Simulation summary

r²SCAN predicts that Au on a lattice site in hcp nickel (#194) (1 in 36) has a substitution energy of 0.7 eV. r²SCAN predicts that a Sb-for-Te substitution in Rb2TeCl2Br4 (#87) (1 in 4) has a substitution energy of -0.7 eV. GGA-PBEsol predicts that a Li-for-Pt substitution in PtTe (#194) (1 in 16) has a substitution energy of -1.1 eV. MACE-MPA-0 (machine-learned potential) predicts that a Br-for-Te substitution (4-fold site) in Pd3Te4 (#12) (1 in 16) has a substitution energy of 0.0 eV. r2SCAN+D3(BJ)-ATM gives a C-for-N substitution (next to 1 Al and 3 Ga) in Ga3AlN4 (#25) (1 in 16) a substitution energy of 4.1 eV. r²SCAN gives a Sn-for-Ga substitution (site 5 of 5) in Ga5Al2Sb7 (#8) (1 in 15) (remark: doubtful: it includes the strain energy of another functional's geometry) a substitution energy of 1.1 eV. GGA-PBEsol predicts that a N-for-C substitution in V4ZnGeC2 (#187) (1 in 8) has a substitution energy of -1.3 eV. HSE gives a Cd-for-Sn substitution in La2Ga2Sn (#127) (1 in 6) a substitution energy of 0.6 eV. DFT-LDA predicts that Sn substituting for Cd in CdCN2 (R-3m) (1 in 8) (remark: doubtful: it includes the strain energy of another functional's geometry) has a substitution energy of 0.7 eV. PET-OMat-S (machine-learned potential) gives an Al-for-Si substitution (site 3 of 6) in GeSi3 (#156) (1 in 24) a substitution energy of 0.6 eV. MACE-MPA-0 (machine-learned potential) gives Pd substituting for Al in V2AlC MAX phase (P63/mmc) (1 in 8) a substitution energy of 0.2 eV. r²SCAN gives Cd substituting for Ag in SrAg2Al5 (Immm) (1 in 8) a substitution energy of 0.6 eV. r²SCAN gives a Se-for-O substitution (site 7 of 8) in SrZrP2O8 (#2) (1 in 32) (remark: doubtful: the cell isn't fully relaxed) a substitution energy of 4.6 eV. PET-MAD-S 1.6 (machine-learned potential) gives Sn substituting for As (site 1 of 2) in SrLaAs2O8 (I-4) (1 in 4) a substitution energy of 2.6 eV. GGA-PBEsol predicts that a Ga-for-Ge substitution (site 2 of 2) in Ge2Si3C3 (#6) (1 in 8) has a substitution energy of -1.0 eV. r²SCAN predicts that a P-for-O substitution (5-fold site) in Ba2SrWO6 (#12) (1 in 24) has a substitution energy of 6.6 eV. GGA-PBEsol predicts that a Te-for-P substitution (site 1 of 2) in calcium monophosphide (#189) (1 in 18) (remark: doubtful) has a substitution energy of 0.5 eV. SCAN+rVV10 gives a Ge-for-P substitution (site 4 of 5) in In4Al2NP5 (#6) (1 in 10) (remark: doubtful: it includes the strain energy of another functional's geometry) a substitution energy of 1.7 eV. GGA-PBEsol predicts that a Nb-for-Mo substitution in vanadyl molybdate (#85) (1 in 4) has a substitution energy of -2.2 eV. HSE predicts that a Cu-for-Au substitution (12-fold site) in MgAu5Al (#123) (1 in 20) has a substitution energy of 0.3 eV. BEEF-vdW gives an In-for-Sn substitution (site 2 of 2) in SnSiGe2 (#26) (1 in 8) (remark: doubtful: it includes the strain energy of another functional's geometry) a substitution energy of 0.3 eV. r²SCAN gives a Ti-for-Hf substitution (11-fold site) in Hf2Ge (#189) (1 in 18) a substitution energy of 0.4 eV. HSE predicts that a Zn-for-Cu substitution in SrAuCuSi2 (#119) (1 in 5) (remark: doubtful: it includes the strain energy of another functional's geometry) has a substitution energy of -0.1 eV. r²SCAN predicts that a C-for-P substitution in YCo2P2 (#164) (1 in 12) has a substitution energy of 2.5 eV.